Calculated properties

HSE06 gives C substituting for N neighboring C substituting for N in wurtzite AlN (charge +1, spin 1/2, about Cs symmetry, nucleus: Al with 4 N at 1.88 to 1.90 Å, 4.92 Å from the atom with the most spin, mean of 2 alike) (remark: this charge is never the stable one; the isotropic part lacks core polarization) an aluminum-27 A-tensor principal value closest to zero of 3.91 MHz, an intermediate-magnitude principal value of the ²⁷Al hyperfine tensor of 3.91 MHz and a largest-magnitude principal value of the ²⁷Al hyperfine tensor of 5.94 MHz. HSE06 gives Y substituting for Al neighboring Mg substituting for Al in α-Al2O3 [R-3c, No. 167] (charge 0, spin 1/2, about C1 symmetry, nucleus: Al with 6 O at 1.85 to 1.96 Å, 1.96 Å from the atom with the most spin) (remark: the isotropic part lacks core polarization) an aluminum-27 A-tensor principal value closest to zero of -8.63 MHz, an intermediate-magnitude principal value of the ²⁷Al hyperfine tensor of -14.5 MHz and a largest-magnitude principal value of the ²⁷Al hyperfine tensor of -14.7 MHz.